Computed values

sX-LDA run on (11-20)-oriented AlRbSbH surface (R3m, rhombohedral), t_film = 4.4 Å finished: calculated E_g^dir = 1.968 eV
r²SCAN run on MnCs2Br6, (111)-oriented film, ca. 12 Å thick, in the ordered crystal's own setting, outermost Cs sites occupied by Tl finished: total magnetic moment per atom = 0.3 μB/atom
r²SCAN run on Al3PtTa2 (R-3m, rhombohedral), neutral Pt vacancy (V_Pt), 24-atom supercell, referenced to the pure elements finished: defect formation enthalpy ΔH_f = 3.4 eV
r²SCAN run on HfSiS (P4/nmm, tetragonal), neutral S vacancy (V_S), 24 atoms/cell finished: average outward displacement of the defect's nearest neighbors = 0.015 Å, largest displacement of a host atom = 0.062 Å